Simulation summary

Calculations on ordered NaBr₀.₂₅Cl₀.₇₅ in Pm-3m with PET-OMAD-S (machine-learned potential) yield an enthalpy of mixing ΔH_mix from the Fm-3m end members NaCl and NaBr of 8.963 meV per atom. With DFT (PBEsol), we obtain for Na4Br3Cl in Pm-3m an enthalpy of mixing ΔH_mix from the Fm-3m end members NaCl and NaBr of 8.267 meV per atom.